Compound & Symmetry & Case & Method & Remark & Result \\
\hline
rock-salt tantalum(IV) carbide & Fm-3m, No. 225 & diffusion of the W$_{Ta}$-Vac$_{Ta}$ complex, path: the lowest for long-range travel & r²SCAN & not checked against measurements & migration energy 5.00 eV \\
ZrB$_2$ (zirconium boride) & P6/mmm, No. 191 & migration of the silver interstitial & HSE06 on r2SCAN geometries & not checked against measurements; a lower path may be missing; a hybrid on so coarse a k-mesh is unreliable in a metal & barrier to migration parallel to the (001) plane 4.03 eV \\
NiSi$_2$ (nickel disilicide) & Fm-3m, No. 225 & vacancy-mediated migration of platinum, on the Si sublattice, in a pair with one Si vacancy & optB86b-vdW on r2SCAN geometries & not checked against measurements; a lower, disordered structure isn't counted; an upper bound; activation energies built on it missed their lab check & E$_m$ (3D) 1.64 eV; energy of the highest solute–vacancy exchange transition state above the lowest-energy solute–vacancy pair 0.81 eV \\
TaB$_2$ (tantalum diboride) & P6/mmm, No. 191 & migration of the vanadium interstitial & RPBE on r2SCAN geometries & not checked against measurements & barrier to migration parallel to the (001) plane 2.29 eV; E$_m$ (3D) 2.37 eV; dissolution energy of V at the rate-limiting saddle point (reference: bulk vanadium) 9.62 eV; energy cost of the true interstitial over the most stable form, where it replaces a host atom on its site 1.70 eV; migration barrier for purely interstitial diffusion, without occupying a host lattice site 0.59 eV \\
Ni$_2$Si (dinickel silicide) & Pnma, No. 62 & vacancy-mediated migration of manganese, replacing nickel, paired with a nickel vacancy, b the shortest and c the longest axis & PBEsol on r2SCAN geometries & not checked against measurements; activation energies built on it missed their lab check & energy barrier for migration parallel to [010] 1.43 eV; upper bound on E$_m$ for in-plane migration in (100) 1.63 eV; upper bound on the barrier to 3D long-range migration, E$_m$ 1.83 eV; energy of the highest solute–vacancy exchange transition state above the lowest-energy solute–vacancy pair 1.83 eV \\
MoP (molybdenum monophosphide) & P-6m2, No. 187 & vacancy-mediated migration of lanthanum, on the Mo sublattice, in a pair with one Mo vacancy & r²SCAN & not checked against measurements; a structure wasn't relaxed in its final electronic state; a saddle isn't fully relaxed; an upper bound; activation energies built on it missed their lab check & barrier to migration parallel to the (001) plane 4.04 eV; upper bound on the barrier to 3D long-range migration, E$_m$ 5.49 eV; energy of the highest solute–vacancy exchange transition state above the lowest-energy solute–vacancy pair 1.16 eV \\
diffusion of the pair of substitutional Ta and a vacancy on Si sites along the (112)[1-10] symmetric tilt grain boundary in C11b MoSi2 & - & - & PBEsol & not checked against measurements & barrier height for diffusive migration along [1-10] 3.72 eV; barrier height for diffusive migration along [11-1] 4.91 eV; lowest activation energy for migration along the boundary minus that in the bulk 2.48 eV; migration barrier in the easiest direction minus the bulk's, plus the segregation energy -0.35 eV \\
Ni$_3$Si (trinickel silicide) & Pm-3m, No. 221 & migration of the sodium interstitial & r²SCAN & not checked against measurements & E$_m$ (3D) 1.67 eV; dissolution energy of Na at the rate-limiting saddle point (reference: bulk sodium) 7.87 eV \\
body-centered cubic elemental tantalum & - & diffusion of the Zr$_{Ta}$-Vac$_{Ta}$ complex, path: the lowest for long-range travel & r²SCAN & - & migration energy 0.88 eV \\
alpha-quartz germanium oxide & P3$_1$21, No. 152 & migration of the sulfur interstitial, path: the lowest for long-range travel, charge +2 & PBEsol & not checked against measurements & migration energy 1.00 eV \\
ZrSi$_2$ (zirconium disilicide) & Cmcm, No. 63 & vacancy-mediated migration of zinc, Si-site substitution with a V_Si partner, c < a < b setting & r²SCAN & not checked against measurements; activation energies built on it missed their lab check & energy barrier for migration parallel to [001] 1.29 eV; upper bound on E$_m$ for in-plane migration in (010) 1.38 eV; upper bound on the barrier to 3D long-range migration, E$_m$ 1.80 eV; energy of the highest solute–vacancy exchange transition state above the lowest-energy solute–vacancy pair 1.27 eV \\
Ni$_2$Al$_3$ & P-3m1, No. 164 & vacancy-mediated migration of platinum, on the Ni sublattice, in a pair with one Ni vacancy & RPBE on r2SCAN geometries & not checked against measurements; activation energies built on it missed their lab check & barrier to migration parallel to the (001) plane 2.47 eV; upper bound on the barrier to 3D long-range migration, E$_m$ 2.71 eV; energy of the highest solute–vacancy exchange transition state above the lowest-energy solute–vacancy pair 2.47 eV \\
IrSi & Pnma & Sb migration by the interstitial mechanism, axes b < a < c & PBEsol on r2SCAN geometries & not checked against measurements & energy barrier for migration parallel to [010] 2.71 eV; E$_m$ (3D) 3.00 eV; dissolution energy of Sb at the rate-limiting saddle point (reference: bulk antimony) 5.81 eV \\
AuAl2 & Fm-3m & W migration by the vacancy mechanism, on Al's site, paired with a vacancy of Al & PBEsol on r2SCAN geometries & not checked against measurements; activation energies built on it missed their lab check & E$_m$ (3D) 2.20 eV; energy of the highest solute–vacancy exchange transition state above the lowest-energy solute–vacancy pair 2.20 eV \\
RhAl (rhodium aluminide) & Pm-3m, No. 221 & vacancy-mediated migration of zinc, on the Rh sublattice, in a pair with one Rh vacancy & optB86b-vdW on r2SCAN geometries & not checked against measurements; an upper bound; activation energies built on it missed their lab check & E$_m$ (3D) 3.32 eV; energy of the highest solute–vacancy exchange transition state above the lowest-energy solute–vacancy pair 1.14 eV \\
TiSi$_2$ (titanium disilicide) & Cmcm, No. 63 & vacancy-mediated migration of lithium, Si-site substitution plus Si vacancy, a < c < b cell convention & RPBE on r2SCAN geometries & not checked against measurements; activation energies built on it missed their lab check & energy barrier for migration parallel to [100] 0.69 eV; upper bound on E$_m$ for in-plane migration in (010) 0.71 eV; upper bound on the barrier to 3D long-range migration, E$_m$ 1.76 eV; energy of the highest solute–vacancy exchange transition state above the lowest-energy solute–vacancy pair 0.28 eV \\
V$_2$AlC (vanadium aluminium carbide) & P6$_3$/mmc, No. 194 & vacancy-mediated migration of palladium, on the Al sublattice, in a pair with one Al vacancy & optB86b-vdW on r2SCAN geometries & not checked against measurements; activation energies built on it missed their lab check & barrier to migration parallel to the (001) plane 0.85 eV; energy of the highest solute–vacancy exchange transition state above the lowest-energy solute–vacancy pair 0.85 eV \\
ZrN (zirconium(III) nitride) & Fm-3m, No. 225 & vacancy-mediated migration of iron, on the Zr sublattice, in a pair with one Zr vacancy & RPBE on r2SCAN geometries & not checked against measurements; activation energies built on it missed their lab check & E$_m$ (3D) 2.67 eV; energy of the highest solute–vacancy exchange transition state above the lowest-energy solute–vacancy pair 2.67 eV \\
Nb (columbium) & Im-3m, No. 229 & vacancy-mediated migration of sodium, on the Nb sublattice, in a pair with one Nb vacancy & PBEsol on r2SCAN geometries & not checked against measurements & E$_m$ (3D) 0.74 eV; energy of the highest solute–vacancy exchange transition state above the lowest-energy solute–vacancy pair 0.10 eV; vacancy–solute binding energy, positive for attraction 0.58 eV \\
Ta$_2$N (tantalum heminitride) & P-31m, No. 162 & vacancy-mediated migration of cadmium, on the Ta sublattice, in a pair with one Ta vacancy & RPBE on r2SCAN geometries & not checked against measurements; activation energies built on it missed their lab check & barrier to migration parallel to the (001) plane 3.77 eV; upper bound on the barrier to 3D long-range migration, E$_m$ 4.36 eV; energy of the highest solute–vacancy exchange transition state above the lowest-energy solute–vacancy pair 0.88 eV \\
Ti$_2$AlN & P6$_3$/mmc, No. 194 & vacancy-mediated migration of lanthanum, on the Al sublattice, in a pair with one Al vacancy & PBEsol on r2SCAN geometries & not checked against measurements; activation energies built on it missed their lab check & barrier to migration parallel to the (001) plane 1.17 eV; energy of the highest solute–vacancy exchange transition state above the lowest-energy solute–vacancy pair 1.17 eV \\
diffusion of the pair of substitutional Ti and a vacancy on Si sites in bulk MnP-type NiSi & - & - & RPBE & not checked against measurements & E$_m$ 1.06 eV \\
Rh (metallic rhodium) & Fm-3m, No. 225 & vacancy-mediated migration of potassium, on the Rh sublattice, in a pair with one Rh vacancy & RPBE on r2SCAN geometries & not checked against measurements & E$_m$ (3D) 1.80 eV; energy of the highest solute–vacancy exchange transition state above the lowest-energy solute–vacancy pair 0.03 eV; vacancy–solute binding energy, positive for attraction 0.91 eV \\
CuAl$_2$ (copper dialuminide) & I4/mcm, No. 140 & vacancy-mediated migration of antimony, on the Al sublattice, in a pair with one Al vacancy & optB86b-vdW on r2SCAN geometries & not checked against measurements; an upper bound; activation energies built on it missed their lab check & energy barrier for migration parallel to [001] 0.67 eV; upper bound on E$_m$ for in-plane migration in (110) 0.72 eV; upper bound on the barrier to 3D long-range migration, E$_m$ 0.93 eV; energy of the highest solute–vacancy exchange transition state above the lowest-energy solute–vacancy pair 0.55 eV \\
MoC & P-6m2 & Zn migration by the interstitial mechanism & optB86b-vdW on r2SCAN geometries & not checked against measurements & barrier to migration parallel to the (001) plane 1.93 eV; upper bound on the barrier to 3D long-range migration, E$_m$ 4.82 eV; dissolution energy of Zn at the rate-limiting saddle point (reference: bulk zinc) 8.57 eV \\
WC (tungsten monocarbide) & P-6m2, No. 187 & vacancy-mediated migration of zirconium, on the W sublattice, in a pair with one W vacancy & RPBE on r2SCAN geometries & not checked against measurements; activation energies built on it missed their lab check & barrier to migration parallel to the (001) plane 3.79 eV; upper bound on the barrier to 3D long-range migration, E$_m$ 3.79 eV; energy of the highest solute–vacancy exchange transition state above the lowest-energy solute–vacancy pair 1.92 eV \\
NbSi2 & P6222 & Bi migration by the vacancy mechanism, on Si's site, paired with a vacancy of Si & PBEsol on r2SCAN geometries & not checked against measurements; activation energies built on it missed their lab check & energy barrier for migration parallel to [001] 1.35 eV; upper bound on the barrier to 3D long-range migration, E$_m$ 1.47 eV; energy of the highest solute–vacancy exchange transition state above the lowest-energy solute–vacancy pair 0.54 eV \\
ZrC (zirconium(IV) carbide) & Fm-3m, No. 225 & vacancy-mediated migration of lithium, on the Zr sublattice, in a pair with one Zr vacancy & PBEsol on r2SCAN geometries & not checked against measurements; activation energies built on it missed their lab check & E$_m$ (3D) 5.53 eV; energy of the highest solute–vacancy exchange transition state above the lowest-energy solute–vacancy pair 4.60 eV \\
ScAl & Pm-3m, No. 221 & vacancy-mediated migration of tin, starting from Sn_Sc + V_Sc, lowest-energy pair with Sn moved to the Al site & optB86b-vdW on r2SCAN geometries & not checked against measurements; the whole cell distorts, so it may depend on the cell's size; an upper bound; activation energies built on it missed their lab check & E$_m$ (3D) 1.48 eV; energy of the highest solute–vacancy exchange transition state above the lowest-energy solute–vacancy pair 1.34 eV \\
c-boron nitride & - & diffusion of the O$_{N}$-Vac$_{N}$ complex, path: the lowest for long-range travel, charge +2 & r²SCAN & the pair may not be bound; not checked against measurements & migration energy 6.91 eV \\
Ti2AlC & P63/mmc & Fe migration by the vacancy mechanism, on Al's site, paired with a vacancy of Al & r²SCAN & not checked against measurements; activation energies built on it missed their lab check & barrier to migration parallel to the (001) plane 0.83 eV; energy of the highest solute–vacancy exchange transition state above the lowest-energy solute–vacancy pair 0.43 eV \\
wurtzite gallium mononitride & P6$_3$mc, No. 186 & migration of the molybdenum interstitial, path: the lowest for long-range travel within one plane, charge +2 & HSE06 & a loosely converged saddle; not checked against measurements & migration energy 1.54 eV \\